Simulation summary

According to binary-encounter-Bethe (BEB) theory on Hartree-Fock orbitals with an ωB97M-V threshold, gaseous GeCl4(PMe3) (name: tetrachloro(trimethylphosphine)germanium) (remark: not checked against measurements) has an electron-impact ionisation rate coefficient for Maxwellian electrons at kT = 2 eV of 5e-16 m³/s, an electron-impact ionisation rate coefficient for Maxwellian electrons at kT = 3 eV of 4.5e-15 m³/s, an electron-impact ionisation rate coefficient for Maxwellian electrons at kT = 5 eV of 3.3e-14 m³/s and an electron-impact ionisation rate coefficient for Maxwellian electrons at kT = 10 eV of 1.8e-13 m³/s. According to r2SCAN+rVV10, polar orthorhombic (Pca21) Hf0.5Zr0.5O2 (polar-phase (001) in-plane lattice, ε∥ = -3%, this phase in its lowest-energy epitaxial orientation, single quasirandom Hf16Zr16O64 supercell) has a Hf effective coordination number of 6.8, a d_mean(Hf), bond length of 2.125 Å, a Zr effective coordination number of 6.8, a d_mean(Zr), bond length of 2.137 Å, an O effective coordination number of 3.4 and a d_mean(O), bond length of 2.129 Å. According to r²SCAN, the (111) intrinsic SF in a zincblende Zn0.5Cd0.5Se mixed crystal with randomly distributed alloy atoms (unsegregated) (remark: this method missed its lab check) has an areal fault energy of 5.5 mJ/m². According to PBEsol + Boltzmann transport with electron-phonon scattering, LuGa3 in Pm-3m (remark: the same calculation in r2SCAN missed its lab check) has an electron-phonon resistivity ρe-ph at T = 295 K of 11.7 μΩ·cm and a phonon-limited electron mean free path at 295 K, calculated as ρλ divided by the phonon-limited resistivity of 7.76 nm. At the ωB97M-V//ωB97X-D3(BJ) level, gaseous CoCl2(SMe2) (name: dichloro(dimethyl sulfide)cobalt) shows an energy change on structural relaxation of the anion after vertical electron attachment of -0.09 eV. According to transition-state theory on r2SCAN+rVV10, the reaction N-H* + HfCp2Me2 → N-Hf(C5H5)2Me* + CH4 (HfCp2Me2 = bis(cyclopentadienyl)dimethylhafnium) on amorphous Si3N4 with 4.3 NH2 and 4.3 NH per 100 Å² of surface (supercell area 1.16 nm², p_gas = 10 Pa) (remark: this method missed its lab check on sticking probabilities; its edge-sharing tetrahedra may be unusually reactive; one patch of a glass that a learned potential made; the slab has a lower form) has an Arrhenius activation energy of the surface reaction starting from the adsorbed state at 250 °C of 0.86 eV, a log10(ν / s⁻¹) of the reaction out of the adsorbed state at 250 °C of 10.8, a lg(k/s⁻¹) for the reaction starting from the adsorbed state, 250 °C of 2.5, a log10(k_rev/s⁻¹) at 250 °C of -8.9 and a log10 of the reactive sticking probability at 250 °C of -7.9. According to r²SCAN, the extrinsic (extra-plane) stacking fault on (111) in CdS (cadmium(II) sulfide) in F-43m has a normal displacement across the fault (positive for expansion) of -0.009 Å and a change in electron potential energy across the fault in the direction of the cation face of 0.075 eV. According to RPBE//r2SCAN+rVV10, the reaction H2(g) + Cl* → H* + HCl(g) (exchange with a surface group; the two bonds swap partners) at a surface C atom on otherwise H-terminated 4H-SiC(000-1) (next to an H-covered C atom, in-plane cell area 0.98 nm²) (remark: not checked against measurements) has an E_ads before reaction (negative = bound) of 0.01 eV, an energy of the separated products relative to the separated reactants of -0.95 eV, a ΔE_rxn from the separated reactants to the adsorbed products, prior to desorption of -0.89 eV and an E_des (product) of -0.05 eV. At the r²SCAN level, Ge (germanium) in Fd-3m ([100] tensile test at a constant confining pressure of 8 GPa, other stresses relaxed, stress and strain measured from the hydrostatically compressed state) (remark: past the first instability in r2SCAN) shows a minimum eigenvalue of the acoustic tensor at 22.5% tensile strain of -1.2 GPa. At the DLPNO-CCSD(T)/CBS//B3LYP-D4 plus ωB97M-V/SMD solvation level, the aqueous reaction H3PO4 + Sn(OH)3(OSi(OH)3) → Sn(OH)3(OP(O)(OH)2) + Si(OH)4 (undissociated molecules at 1 mol/L in pure water, no explicit solvent) (remark: checked against only a few measurements) shows a ΔG at 25 °C of -9.5 kJ mol⁻¹. At the RPBE ΔSCF on r2SCAN+rVV10 geometries level, a C atom (bonded to O and Co; C-O 1.14 Å, C-Co 1.75 Å) of intact adsorbed Co(CO)3(NO) on bare CoSi2(111), ending in a Si-Co-Si trilayer (coverage 0.91 per nm²) (remark: its lab check passed, but had no case like this; at best metastable, as a reacted form is lower) shows an EB(C 1s) (EF = 0, calibrated to one experimental line) of 286.32 eV. At the HSE06 on r2SCAN geometries level, a Ga atom (bonded to 4 O; 2.59 Å from the defect) at interstitial H (charge -1; as a hydroxyl; nearest metals Ga at 2.6 Å, In at 2.9 Å, In at 3.0 Å, Ga at 3.8 Å and Zn at 3.8 Å) in reduced-density amorphous InGaZnO4 (ρ = 4.75 g cm⁻³) (remark: such values missed their lab check; a learned potential made the glass; metals trap two of the electrons, and in HSE06 such forms are almost never as stable as charge +1) shows a ⁷¹Ga quadrupole coupling C_Q (eQV_zz/h) of 6.8 MHz. According to PBE0-D3(BJ)/SMD//B3LYP-D4, the aqueous reaction SiF3(OSi(OSiH3)3) + H3PO4 → SiF3(OP(O)(OH)2) + Si(OH)(OSiH3)3 (undissociated solutes at 1 mol L⁻¹ in pure water, no explicit solvent molecules) (remark: checked against only a few measurements) has a ΔG at 25 °C of 20.4 kJ mol⁻¹. At the r2SCAN-D4//ωB97X-D3(BJ) level, the gas-phase dissociative ionization e⁻ + AuBr2 → AuBr + Br⁺ + 2 e⁻ (remark: not checked against measurements) shows a thermochemical threshold Eth(0 K) of 14.50 eV. According to PBEsol on rescaled r2SCAN geometries, an unsupported nanowire of diameter 1.65 nm with its axis along [110], made of WSi2 (tungsten silicide) in I4/mmm (wire stoichiometry W24Si48, 72 atoms in the 1D unit cell, temperature 300 K, axial current flow) (remark: not checked against measurements; functionals differ widely on its moments; its moments gain little, and may vanish with more k-points; the k-mesh may miscount a channel) has a ballistic conductance Gb of 4.88 G₀, a ballistic conductance per unit cross-sectional area of 0.178 ×10¹⁵ S/m², a ballistic conductance per area normalized to the bulk value of 1.29 and a CRTA conductivity divided by the bulk value at identical τ of 0.269. At the r2SCAN+rVV10 level, O2 on fluorinated bixbyite Y2O3(111) (3.1 bridging F/nm²) (molecularly adsorbed at 0.52 per nm²) shows a deformation energy of the surface of 0.00 eV, a ΔE_def of the adsorbate of 0.00 eV, a ΔE_int of the deformed adsorbate and slab of -0.27 eV, a dispersion component of the adsorption energy from the nonlocal correlation functional of -0.12 eV, an adsorption-induced change in zero-point energy of 0.02 eV and a highest adsorbate harmonic frequency of 1563 cm-1.